Compound; Symmetry; System; Method; Remark; Result
baddeleyite-type hafnia; -; point defect Ti_i; HSE06 hybrid DFT; -; shortest Ti–O bond length, q = -2 2.07 Å
polar orthorhombic (Pca21) HfO2 with Si on 6.25% of the cation sites, with the dopants filling adjacent cation planes in turn, normal to the polar phase's c axis; -; stress-free, Hf30Si2O64 cell, uniform polarization reversal through the tetragonal structure; HSE06 on r2SCAN+rVV10 geometries; the tetragonal structure is distorted; calculated energy band gap (at the transition state) 6.16 eV
tetragonal lanthanum nickel borocarbide; No. 139; r2SCAN structure; r2SCAN meta-GGA; -; "G/A (ballistic) across (001) 0.434 ×10¹⁵ S/m²; G/A (ballistic) across (100) 0.677 ×10¹⁵ S/m²; G/A (ballistic) across (110) 0.664 ×10¹⁵ S/m²; G/A (ballistic) across (101) 0.655 ×10¹⁵ S/m²; G/A (ballistic) across (111) 0.655 ×10¹⁵ S/m²"
the reaction HCOOH* → HCOO* + H* on Ru(0001) precovered with 1.3 (EtCp) per nm²; -; 1.59 nm² cell; harmonic transition-state theory on RPBE//rev-vdW-DF2; -; "log10 of the rate constant of the forward reaction in s⁻¹ at 200 °C 10.3; log10 of the rate constant of the forward reaction in s⁻¹ at 300 °C 10.7; log10 of the rate constant of the forward reaction in s⁻¹ at 400 °C 11.1; log10(k_rev/s⁻¹) at 300 °C, per site at unit coverages 4.5"
the aqueous cleavage of the Ge-O bond of Ge(OH)F2-OGe(OH)3 (a cluster model of GeO2) by F⁻; -; 3 further explicit waters, etchant at 1 mol/L, associative path; LC-ωPBE-D3(BJ)/SMD//B3LYP-D4; "this method missed its lab check; the change with temperature is unreliable"; log10 k (Eyring, per bond, k in s⁻¹, 80 °C, 1 M etchant) 9.3
an O vacancy holding two H in amorphous InGaZnO4; -; Fermi level at the conduction band minimum, against ½O2 and ½H2; HSE06 hybrid DFT; "a learned potential made the glass; not checked against measurements; some of its traps are shallow in r2SCAN, and may ionise in a larger cell"; σ of the defect formation energy E^f over all sampled sites for q = 0 0.46 eV
the reaction Al(C2H5)Cl* → AlCl* + C2H5* on Al/Ni-terminated NiAl(110); -; -; r2SCAN+rVV10//rev-vdW-DF2; this method puts whole depositions too far uphill; ΔE_rxn (species adsorbed separately) 0.64 eV
Sr-doped wurtzite Zn0.67Mg0.33O with Sr on 4.17% of cation sites; -; stress-free, one quasi-random Zn30Mg16Sr2O48 cell, single domain; r2SCAN+rVV10; not checked against measurements; "C11 196 GPa; C12 119 GPa; C13 106 GPa; C33 179 GPa; C44 40 GPa"
tetragonal (P42/nmc) phase of Hf0.5Zr0.5O2 doped with Zn on 3.12% of cation sites, with 1.56% of the O sites vacant for charge compensation; -; stress-free, one quasi-random Zr16Hf15ZnO63 cell; r2SCAN+rVV10; -; "effective coordination of O atoms 3.3; d_mean(O), bond length 2.138 Å"
SnO2 (P42/mnm) heavily doped with F to 1.1×10²¹ cm⁻³ (2.08% substitution of O); -; periodic array of neutral dopants, at the undoped r2SCAN lattice, no spin-orbit coupling; TASK on r2SCAN geometries; the same calculation in HSE06 missed its lab check; calculated bandgap shift upon doping, measured between the host-like band edges -0.066 eV
cubic tungsten; No. 229; diffusion of interstitial hydrogen, no tunneling; PBEsol + harmonic transition-state theory on rescaled r2SCAN geometries and vibrations; the same calculation in r2SCAN missed its lab check on activation energies; "common logarithm of the diffusion constant in m² s⁻¹ at 100 °C -9.5; common logarithm of the diffusion constant in m² s⁻¹ at 400 °C -8.3; common logarithm of the diffusion constant in m² s⁻¹ at 800 °C -7.7; Arrhenius activation energy Ea of diffusion at 400 °C 0.21 eV; log10 of the diffusion pre-exponential factor D0 (m²/s) at 400 °C -6.7"
bare TiN(100) surface; -; ordered monolayer of the carboxylic acid C3H6O2 (R-COOH → RCOO* + ½ H2, R = ethyl), 3.2 molecules per nm², 2 per cell; optB88-vdW on rev-vdW-DF2 geometries; "not checked against measurements; noisy by about 0.05 eV"; substrate work function before coating 3.19 eV
hexagonal HfCo3B2; No. 191; r2SCAN structure; r2SCAN + spin-orbit coupling + Boltzmann transport with a constant mean free path; "the same calculation in r2SCAN missed its lab check; the lattice has imaginary phonons at 295 K in one or more functionals; so anisotropic that a polycrystal's value can lie far from the mean"; "apparent Hall density at T = 295 K based on the magnitude of the average RH 7.91 ×10²² cm⁻³; ratio of Hall mobility to mean free path (in nm) at 295 K 0.659 cm2/V·s"
In-doped wurtzite AlN with In on 16.7% of cation sites; -; stress-free, one quasi-random Al40In8N48 cell, single domain; HSE06 hybrid DFT; not checked against measurements; "C11 366 GPa; C12 135 GPa; C13 107 GPa; C33 360 GPa; C44 105 GPa"
alpha-aluminum oxide; -; point defect W_Al, charge +3; DFT (PBEsol); -; "minimum principal value of the onsite force-constant tensor Φii of the tungsten atom 42.3 eV/Å²; on-site IFC of W (intermediate axis) 47.2 eV/Å²; W self-force constant along the stiffest principal axis 47.2 eV/Å²"
an O vacancy holding two H in amorphous In-Ga oxide (In:Ga = 1:2); -; mean over sites; DD-PBE0 + transition-state theory with r2SCAN prefactors; "a learned potential made the glass; not checked against measurements; a larger cell would probably lower r2SCAN's barrier at some sites"; "log10 of the lowest-barrier hop rate per second, two H on metals → one H on metal + hydroxyl, charge 0, 100 °C -3.9; log10 of the lowest-barrier hop rate per second, two H on metals → one H on metal + hydroxyl, charge 0, 250 °C 1.0; log10 of the lowest-barrier hop rate per second, two H on metals → one H on metal + hydroxyl, charge 0, 400 °C 3.7"